Computed values

| Crystal | Case | Theory | Remark | O K-edge absorption threshold (taken at a cross-section of 0.25 Mb) [eV] | Normalized first moment of the O K-edge XAS spectrum over 528–548 eV [eV] | Energy of the 1st of 4 peaks in the oxygen K-edge X-ray absorption spectrum [eV] | Absorption peak position E_peak at the O K edge (peak 2 of 4) [eV] | E_peak (O K-edge absorption, peak 3 of 4) [eV] | Photon energy of the 4th of 4 absorption maxima at the oxygen K edge [eV] |
|---|---|---|---|---|---|---|---|---|---|
| low-density amorphous InGaZnO4 (4.75 g/cm³) | O atom (neighbours Zn at 1.92 Å (which has 4 O), In at 2.00 Å (4 O), In at 2.08 Å (5 O); 2.39 Å from the defect) at an O vacancy (charge +2; the missing O was bonded to 3 In; nearest metals In at 2.4 Å, In at 2.6 Å, In at 2.9 Å, Zn at 3.1 Å and In at 4.0 Å), broadening of 1 eV, energy axis shifted so the ZnO peak matches experiment | r2SCAN with a full core hole | such values missed their lab check; a learned potential made the glass | 530.70 | 538.41 | 533.8 | 535.6 | 540.4 | 543.6 |